r2SCAN+rVV10 predicts that a fully strained (unrelaxed in-plane) epitaxial Pd layer on Fe(100) (remark: this method missed its lab check on wetting) has a binding energy per atom of the first monolayer relative to free atoms (positive = bound) of 5.13 eV and an energy per atom to bury the first monolayer beneath the top substrate layer of 0.61 eV.
PBEsol predicts that pseudomorphic V on fcc Co(110) (remark: the same calculation in r2SCAN+rVV10 missed its lab check on wetting; the program warned about an electronic state) has a binding energy per atom of the first monolayer relative to free atoms (positive = bound) of 6.04 eV and an energy per atom to bury the first monolayer beneath the top substrate layer of -0.07 eV.
rev-vdW-DF2 predicts that a fully strained (unrelaxed in-plane) epitaxial Pt layer on Au(100) (remark: the same calculation in r2SCAN+rVV10 missed its lab check on wetting; the program warned about an electronic state) has a binding energy per atom of the first monolayer relative to free atoms (positive = bound) of 5.18 eV.
r2SCAN+rVV10 gives a fully strained (unrelaxed in-plane) epitaxial Co layer on Ni(100) (remark: this method missed its lab check on wetting) a binding energy per atom of the first monolayer relative to free atoms (positive = bound) of 4.88 eV and an energy per atom to bury the first monolayer beneath the top substrate layer of -0.09 eV.
r2SCAN+rVV10 predicts that a fully strained (unrelaxed in-plane) epitaxial Co layer on Pd(110) (remark: this method missed its lab check on wetting; the program warned about an electronic state; the slab's magnetism may be an artefact) has a binding energy per atom of the first monolayer relative to free atoms (positive = bound) of 4.84 eV.
PBEsol predicts that pseudomorphic Pb on Mg(0001) (remark: the same calculation in r2SCAN+rVV10 missed its lab check on wetting; the program warned about an electronic state) has a binding energy per atom of the first monolayer relative to free atoms (positive = bound) of 3.41 eV.
PBEsol predicts that pseudomorphic Pt on Zr(0001) (remark: the same calculation in r2SCAN+rVV10 missed its lab check on wetting; the program warned about an electronic state) has a binding energy per atom of the first monolayer relative to free atoms (positive = bound) of 7.44 eV.
rev-vdW-DF2 predicts that a fully strained (unrelaxed in-plane) epitaxial Nb layer on Al(100) (remark: the same calculation in r2SCAN+rVV10 missed its lab check on wetting; the program warned about an electronic state) has a binding energy per atom of the first monolayer relative to free atoms (positive = bound) of 6.75 eV.
r2SCAN+rVV10 gives pseudomorphic Pd on monolayer MoS2 (remark: this method missed its lab check on wetting) a binding energy per atom of the first monolayer relative to free atoms (positive = bound) of 3.15 eV.
rev-vdW-DF2 gives pseudomorphic V on Nb(110) (remark: the same calculation in r2SCAN+rVV10 missed its lab check on wetting; the program warned about an electronic state) a binding energy per atom of the first monolayer relative to free atoms (positive = bound) of 5.19 eV.
PBEsol gives pseudomorphic V on Al(111) (remark: the same calculation in r2SCAN+rVV10 missed its lab check on wetting; the program warned about an electronic state) a binding energy per atom of the first monolayer relative to free atoms (positive = bound) of 4.93 eV.
PBEsol gives a fully strained (unrelaxed in-plane) epitaxial Nb layer on Pt(111) (remark: the same calculation in r2SCAN+rVV10 missed its lab check on wetting; the program warned about an electronic state) a binding energy per atom of the first monolayer relative to free atoms (positive = bound) of 7.84 eV.
RPBE gives pseudomorphic Pd on Ir(100) (remark: the same calculation in r2SCAN+rVV10 missed its lab check on wetting) a binding energy per atom of the first monolayer relative to free atoms (positive = bound) of 3.62 eV and an energy per atom to bury the first monolayer beneath the top substrate layer of 0.98 eV.
r2SCAN+rVV10 predicts that a fully strained (unrelaxed in-plane) epitaxial Co layer on Ti(0001) (remark: this method missed its lab check on wetting; the slab's magnetism may be an artefact) has a binding energy per atom of the first monolayer relative to free atoms (positive = bound) of 4.75 eV and an energy per atom to bury the first monolayer beneath the top substrate layer of 0.01 eV.
r2SCAN+rVV10 gives a fully strained (unrelaxed in-plane) epitaxial Pd layer on Mo(100) (remark: this method missed its lab check on wetting; the slab's magnetism may be an artefact) a binding energy per atom of the first monolayer relative to free atoms (positive = bound) of 5.23 eV and an energy per atom to bury the first monolayer beneath the top substrate layer of 1.97 eV.
PBEsol gives a fully strained (unrelaxed in-plane) epitaxial Pt layer on W(100) (remark: the same calculation in r2SCAN+rVV10 missed its lab check on wetting; the program warned about an electronic state) a binding energy per atom of the first monolayer relative to free atoms (positive = bound) of 7.72 eV.